Task: estimate the r²SCAN+U result for the (01-12) surface of 9R-NiCsF3 (outermost layer a half-occupied layer of F, subsurface Cs).
Answer: filled surface-state level above Ev 0.24 eV, bulk CBM minus lowest unoccupied surface-state energy 0.51 eV and average surface stress (fxx + fyy)/2 (positive in tension) 0.0 N/m

Q: What does r²SCAN with HSE06 band edges give for the point defect Pm_Sr in Cu2Mg2Sr3As4 in P-3m1 (on the 1a site, fractional coordinates 0, 0, 0)?
A: The N_unpaired (excluding 4f, q = +1) is 0.00, the N_unpaired (excluding 4f, q = 0) is 1 and the N_unpaired (excluding 4f, q = -1) is 2.

Q: What does r²SCAN give for the (001) surface of InPd2Ca5 in I4/mcm (outermost layer a half-occupied layer of In, subsurface 2 Ca)?
A: The E_surf is 0.73 J m-2.

Task: estimate the r²SCAN result for the (001) surface of CaSnAs2O8 in C2/m (outermost layer a half-occupied layer of Ca, subsurface O, from the bulk band edges).
Answer: VBM depth below vacuum 5.66 eV

Task: estimate the r²SCAN result for a neutral Pt vacancy in Pt3Si in C2/m (site 4g at 0 0.18 0, Pt-rich).
Answer: defect formation energy without geometry optimisation 1.40 eV and net moment change 0.0 Bohr magnetons

Task: estimate the r²SCAN result for the La_Hf-Zr_Hf complex in o-HfO2 in Pca2_1 (remark: the host may rearrange around La_Hf–Zr_Hf(+1)).
Answer: (+/0) donor level above the valence band -0.02 eV

Task: estimate the r²SCAN result for the (101) surface of Ni2BaP2 in I4/mmm (outermost layer a half-occupied layer of Ba, subsurface Ni).
Answer: Ba surface-atom displacement along the outward normal, referenced to the slab center -0.21 Å

Task: estimate the HSE result for the point defect W_Ta in wolframite-type TaScO4.
Answer: PL band width W(300 K) for hole capture by the 0 state 0.76 eV

Q: What does r²SCAN give for the (010) surface of Bi2Ge2O7 in C2/m (outermost layer Bi, subsurface 2 O)?
A: The E_surf is 0.46 J m-2.

Q: What does r²SCAN give for the (210) surface of PtAsP in P2_13 (outermost layer P, subsurface a half-occupied layer of Pt, As, As and As, from the bulk band edges)?
A: The VBM depth below vacuum is 5.43 eV.

Q: What does HSE give for the Al_B-B_N complex in h-BN in P6_3/mmc (remark: Al_B–B_N(+4) may not be converged; shallow levels aren't counted)?
A: The highest charge state in which the defect is stable is 4 e.

Q: What does HSE give for the (001) surface of Sb4Se3S3 in Pmc21 (ending in Se over Sb, from the bulk band edges)?
A: The VBM depth below vacuum is 5.49 eV.

Task: estimate the r²SCAN+rVV10 with HSE06 band edges result for Ga vacancy in Ba2YGaTe5 in Cmc21 (remark: further charges may be stable).
Answer: (+/-) transition level above the valence band 0.62 eV, (+/-) transition level below the conduction band 0.46 eV, (-/3-) transition level above the valence band 1.01 eV and (-/3-) transition level below the conduction band 0.07 eV

Q: What does HSE give for the (001) surface of CoKCs2F6 in Immm (outermost layer a half-occupied layer of Cs, subsurface F, from the bulk band edges)?
A: The electron affinity (EA) is 2.74 eV.

Q: What does r²SCAN give for the (20-1) surface of V2BaO6 in C2/m (outermost layer O, subsurface V)?
A: The E_surf is 0.34 J m-2.

Task: estimate the r²SCAN result for the (100) surface of AgInO5S in C2/c (outermost layer O, subsurface O and AgInOS, from the bulk band edges).
Answer: VBM depth below vacuum 6.32 eV

Q: What does HSE give for the (101) surface of WRb2S4 in Pnma (outermost layer 2 S, subsurface Rb, from the bulk band edges)?
A: The electron affinity (EA) is 3.22 eV.

Q: What does HSE give for a random mixed crystal of Cu3AsS3.583Se0.417 in I-42m?
A: The bandgap to the lowest conduction state at the zone-edge wave vector (0.5, 0.5, 0.5) is 0.89 eV.

Q: What does PBE0 give for C on Al's site next to Y on Al's site in α-Al2O3 in R-3c?
A: The binding energy Eb (positive = bound) for C_Al^{2+} + Y_Al^{0} ⇌ (C_Al–Y_Al)^{2+} is 0.70 eV, the binding energy Eb (positive = bound) for C_Al^{+} + Y_Al^{0} ⇌ (C_Al–Y_Al)^{+} is 0.51 eV, the binding energy Eb (positive = bound) for C_Al^{0} + Y_Al^{0} ⇌ (C_Al–Y_Al)^{0} is 0.58 eV and the binding energy Eb (positive = bound) for C_Al^{-} + Y_Al^{0} ⇌ (C_Al–Y_Al)^{-} is 0.72 eV.

Task: estimate the HSE result for the (100) surface of Sr2Sn(OH)8 in P21/c (ending in H (out of OH) over O, H, O (out of OH) and Sr, from the bulk band edges).
Answer: electron affinity (EA) 1.47 eV

Q: What does r²SCAN+rVV10 with HSE06 band edges give for Cd on Sn's site in chalcopyrite CdSnP2 in I-42d (in the growth that favours it most)?
A: The formation energy E_f of the defect with charge +2 for a Fermi level at the top of the valence band is 2.74 eV, the formation energy E_f of the defect with charge +1 for a Fermi level at the top of the valence band is 2.27 eV, the formation energy E_f of the defect with charge 0 for a Fermi level at the top of the valence band is 2.05 eV, the formation energy E_f of the defect with charge -1 for a Fermi level at the top of the valence band is 2.12 eV and the formation energy E_f of the defect with charge -2 for a Fermi level at the top of the valence band is 2.51 eV.

Task: estimate the r²SCAN with HSE06 band edges result for the point defect H_i in double perovskite MoMgSr2O6 in I4/m (at the chemical potential limit most favorable to the defect) (remark: further charges may be stable).
Answer: E_form (EF at midgap) 0.13 eV

Task: estimate the r²SCAN+U result for a random mixed crystal of Zn0.75Ni0.25WO4 in P2/c.
Answer: mean first-shell distance R for Ni–O pairs 2.07 Å and mean first-shell distance R for Zn–O pairs 2.10 Å

Task: estimate the HSE result for the point defect V_Ge in LaGeBO5 stillwellite in P3_1 (remark: further charges may be stable).
Answer: (2+/+) double donor level above the valence band 1.74 eV, (2+/+) double donor level below the conduction band 4.35 eV, (+/0) donor level above the valence band 1.80 eV, (+/0) donor level below the conduction band 4.29 eV, (0/2-) transition level above the valence band 2.41 eV and (0/2-) transition level below the conduction band 3.69 eV